{"compound": "Sn3Si5", "space_group": "R3", "method": "SevenNet-0 (machine-learned potential)", "elastic constant C44 [GPa]": 11.76, "highest zone-centre vibration of the computed cell [cm⁻¹]": 418.0, "Poisson's ratio (Hill average)": 0.387, "Vickers hardness (empirical estimate) [GPa]": 1.749, "longitudinal speed of sound in a polycrystal [km/s]": 3.784, "transverse speed of sound in a polycrystal [km/s]": 1.623}
{"compound": "intermetallic FeAg₃", "space_group": "Pm3̄m, #221", "method": "DFT (PBE)", "remark": "not the ground state", "volume [Å³ per atom]": 16.8}
{"compound": "lead tin oxide PbSnO₂", "space_group": "P2₁/m, #11", "method": "rev-vdW-DF2", "volume [Å³ per atom]": 19.2}
{"compound": "Ga2AlAs3", "space_group": "P3m1", "system": "(11-20) surface, 8.1 Å film", "method": "PBE+D4", "remark": "doubtful: it includes the strain energy of another functional's geometry", "surface energy [J/m²]": 0.87}